α-Ti (P6_3/mmc), Nb in dilute solid solution by DFT-PBEsol -> enthalpy of solution of Nb substituting for Ti 0.38 eV, heat of solution of niobium on the titanium sublattice at the solubility limit 0.38 eV, change in supercell volume on replacing one titanium atom with niobium 1.3 Å³